First-principles data

## SnV2S2Se4 [C2/m]
vdW-DF3-opt1 results
density of states within about 0.2 eV of the Fermi level: 0.501 states/eV per atom

## Eu3SnTe5Zn [R3m, no. 160], at 2 GPa
GGA-PBEsol results
lattice constant a: 4.331 Å
lattice constant c: 53.90 Å
density: 7.273 g/cm³
mean distance to the nearest neighbour: 3.052 Å
shortest distance from Eu to its first shell of neighbours: 3.119 Å
longest distance from Eu to its first shell of neighbours: 3.162 Å

## Al2GeSb2SnTe8 [Pm, no. 6], with the lattice vectors of Sc2SnGeSb2Te8
HSE results
theoretical band gap: 0.30 eV

## BrCl3Sn [Pmn21, no. 31]
DFT-LDA results
mean electron mass: 0.90 electron masses